Simulation summary

barium aluminum arsenide Ba3Al3As5 (R-3c), Se_As defect, Wyckoff position 18e at (0.63, 0, 0.25) by r2SCAN+rVV10 with HSE06 band edges → (+/0) CTL above the VBM 1.85 eV, (+/0) CTL below the CBM 0.09 eV, (0/−) CTL above the VBM 1.85 eV, (0/−) CTL below the CBM 0.09 eV
chalcopyrite P2SnZn, Zn_Sn defect by r2SCAN with HSE06 band edges (remark: further charges may be stable) → (−/2−) CTL above the VBM 0.22 eV, (−/2−) CTL below the CBM 1.45 eV
gallium nitride GaN, P_N-Ga_i pair by HSE06 hybrid DFT (remark: shallow levels aren't counted) → most positive stable charge state 3 e, q_min (most negative stable charge) 1 e
MnS4Si (C2/m) by HSE06 hybrid DFT → calculated monolayer band gap 1.43 eV
C (Fd-3m), Pd_C defect by DD-RSH-CAM → (−/2−) CTL above the VBM 5.07 eV, (−/2−) CTL below the CBM 0.50 eV
hexagonal BN, Al_B-Al_B pair by r2SCAN meta-GGA (remark: Al_B–Al_B(-1) has rearranged away from the named sites) → pairing energy for (Al_B–Al_B)^- formed from Al_B^- + Al_B^0 (positive means attraction) 1.21 eV
barium manganese platinum oxide Ba3Mn2PtO9 (R-3m), (10-11) surface plane, BaO-terminated, with Ba beneath, from the bulk band edges by HSE06 hybrid DFT → electron affinity (EA) 1.31 eV
C15 GdIr2, (111) surface plane, terminated by half a layer of Ir, with Gd beneath by r2SCAN meta-GGA → outward relaxation of surface Ir atoms relative to the slab center -0.11 Å
SrBi2Nb2O9 (Cmc21), (110) surface, ending in O over O, Bi and NbO, from the bulk band edges by HSE06 hybrid DFT → electron affinity (EA) 3.72 eV
SSeZn2 (P-4m2), Al_Zn defect, in the growth limit that most favours this defect by r2SCAN with HSE06 band edges → midgap formation energy -0.20 eV
GeS7Sb4 (P21/m), Sb_i defect by r2SCAN+rVV10 with HSE06 band edges (remark: further charges may be stable) → number of unpaired electrons (q = +3) 0.00, number of unpaired electrons (q = -1) 0.00, number of unpaired electrons (q = -2) 1
N2OSi2 (Cmc21), C_N-C_N pair by r2SCAN meta-GGA → metastable (2+/+) CTL above the VBM -0.23 eV, metastable (+/0) CTL above the VBM -0.12 eV
strontium yttrium silver sulfide Sr2YAg5S6 (C2/m), Li_Sr defect by HSE06 hybrid DFT → (0/−) CTL above the VBM 0.06 eV, (0/−) CTL below the CBM 2.23 eV
Ni0.492Cu0.508 (Fm-3m), random alloy by r2SCAN meta-GGA → E_mix 44.5 meV atom⁻¹, regular-solution interaction parameter 0.178 eV per shared site, net spin moment ms 0.22 μB/atom, D_calc 9.30 g/cm3, (V − V_Vegard)/V_Vegard -0.5 %
beta-GeSe2 (P21/c), As_Se defect, Wyckoff position 4e at (0.43, 0.17, 0.4) by r2SCAN+rVV10 with HSE06 band edges → (+/0) CTL above the VBM 0.80 eV, (+/0) CTL below the CBM 1.64 eV, (0/−) CTL above the VBM 1.32 eV, (0/−) CTL below the CBM 1.12 eV
K2(OH)Br (P21/m), O vacancy, in the growth that favours it most by r2SCAN with HSE06 band edges (remark: further charges may be stable) → defect formation energy ΔHD,q (q = +2, EF = EV) -2.94 eV, defect formation energy ΔHD,q (q = +1, EF = EV) -0.76 eV, defect formation energy ΔHD,q (q = 0, EF = EV) 0.35 eV